Calculated properties

clean Rh(111), surface Rh atom (bonded to 9 Rh, and to 2 C of the adsorbate; 0.1 Å above the adsorbate-free surface's top heavy atom) beside intact adsorbed C2H2, surface concentration Γ = 1.01 nm⁻² | RPBE ΔSCF on r²SCAN+rVV10 geometries | core-level Rh 3d5/2 binding energy (from the Fermi level, calibrated to one measured line) 307.19 eV | core-level Rh 3d5/2 binding-energy shift (relative to the substrate's own line) -0.03 eV